Calculated properties

ordered Na0.5Li0.5Cl in Amm2 was studied in GGA-PBEsol (remark: doubtful), where its directionally averaged hole effective mass (harmonic mean) equals 1.484 mₑ.